DFT results

Mo (Im-3m), Si-Cl pair (Si on Mo's site and Cl on Mo's site), 108-site supercell, 3.01 Å apart, on lattice sites 3.15 Å apart, sharing 4 host neighbours by DFT (r2SCAN) → excess relaxation volume of the pair over the two separated defects combined -0.3 Å^3, greatest distance moved by a host atom 0.04 angstrom, Si Bader charge -0.52 e, shortest Si-Mo interatomic distance 2.66 angstrom, off-centre shift of silicon relative to its lattice site 0.18 angstrom, Cl Bader charge -0.79 e